Cu on Ga's site in zinc-blende GaAs in F-43m (charge -2) was studied in r2SCAN, where its displacement of Cu from the lattice site equals 0.00 Å.
Within r2SCAN, Cu on Ga's site in zinc-blende GaP in F-43m (charge -2) is found to have a displacement of Cu from the lattice site of 0.00 Å.
Cu on Ga's site in beta-Ga2O3 in C2/m (octahedral Ga site, neutral, 2 unpaired electrons) was studied in r2SCAN, where its displacement of Cu from the lattice site equals 0.05 Å.
Copper incorporated on the carbon sublattice in beta-silicon carbide (charge +3, Cu relaxed off the site, like an interstitial beside a vacancy) was studied in r2SCAN, where its displacement of Cu from the lattice site equals 1.34 Å.